Simulation summary

* CoNi (R-3m, #166): EAM (force field) total energy with respect to the P4/nmm structure 138.9 meV per atom
* AlFeGe (I4mm, #107): GGA-PBEsol total energy with respect to the P4/nmm structure 67.33 meV per atom, Poisson's ratio (Voigt–Reuss–Hill average) 0.268, polycrystalline longitudinal elastic wave velocity vl 6.288 km s⁻¹, shear sound speed (polycrystalline) 3.543 km s⁻¹, Debye temperature ΘD from the average sound velocity 500.8 K
* ZrHfCu (I4mm): optB86b-vdW (remark: doubtful: it includes the strain energy of another functional's geometry) total energy with respect to the P4/nmm structure -2.49 meV per atom
* SiZr2 (P-62m, #189): LAK (remark: doubtful: it includes the strain energy of another functional's geometry) total energy with respect to the P4/nmm structure -101.7 meV per atom
* Ca3Y (Cmmm): TPSS (remark: doubtful: it includes the strain energy of another functional's geometry) total energy with respect to the P4/nmm structure 61.03 meV per atom
* B2 NiTi (Pm-3m, #221): DFT-LDA (remark: doubtful) total energy with respect to the P4/nmm structure -36.69 meV per atom
* RuSi (P63/mmc, #194): PET-OMat-S (machine-learned potential) total energy with respect to the P4/nmm structure 93.81 meV per atom
* HNaSe (P4mm, #99): HSE06+D3(BJ) (remark: doubtful: it includes the strain energy of another functional's geometry) total energy with respect to the P4/nmm structure 67.27 meV per atom
* VPO5 (P4/nmm), started as P4/n: RPA@r2SCAN total energy with respect to the P4/nmm structure -0.35 meV per atom
* OPb (P63mc, #186): rev-vdW-DF2 total energy with respect to the P4/nmm structure 171.9 meV per atom
* PdTa (Pm-3m, #221): SevenNet-0 (machine-learned potential) total energy with respect to the P4/nmm structure 189.3 meV per atom
* SZr (P63mc, #186): HSE total energy with respect to the P4/nmm structure 398.6 meV per atom
* HfMoNb (P3m1, #156): MS2 (remark: doubtful: it includes the strain energy of another functional's geometry) total energy with respect to the P4/nmm structure 34.19 meV per atom